crystal, system, functional, remark, result
chlorine interfacial diffusion at the coincidence-lattice interface of Cu(111) against Si3N4(0001) in its β phase, "matched at 9:1 surface cells, rotated by 0°, Si3N4 strained by -0.3% and -0.3%", RPBE, the same calculation in r2SCAN missed its lab check; an idealized interface, "excess energy of Cl on a substitutional site over the most favorable Cl configuration there 0.12 eV; substitutional chlorine–copper vacancy pair energy relative to the most stable chlorine state there 0.00 eV; relative energy of the Cl interstitial or interstitialcy, referenced to the most stable Cl state there 0.37 eV"
Cl diffusion along the coincidence interface of Ir(111) with two sheets of graphene, "matched at 13:16 surface cells, rotated by 13.9°, graphene strained by -0.5% and -0.5%", r2SCAN+rVV10, the same calculation in r2SCAN missed its lab check; an idealized interface, "excess energy of Cl on a substitutional site over the most favorable Cl configuration there 0.52 eV; substitutional chlorine–iridium vacancy pair energy relative to the most stable chlorine state there 1.21 eV; relative energy of the Cl interstitial or interstitialcy, referenced to the most stable Cl state there 0.00 eV"
Cl diffusion along the Σ5 (001) twist grain boundary in bcc Mo, -, PBEsol, the same calculation in r2SCAN missed its lab check, "excess energy of Cl on a substitutional site over the most favorable Cl configuration there 0.22 eV; substitutional chlorine–molybdenum vacancy pair energy relative to the most stable chlorine state there 1.05 eV; relative energy of the Cl interstitial or interstitialcy, referenced to the most stable Cl state there 0.00 eV"
Cl diffusion along the coincidence interface of Mo(110) with bcc Ta(110), "matched at 9:8 surface cells, rotated by 19.5°, Ta strained by 1.1% and 1.1%", PBEsol, the same calculation in r2SCAN missed its lab check; an idealized interface; an atom of the conductor has entered the other material, excess energy of Cl on a substitutional site over the most favorable Cl configuration there 0.00 eV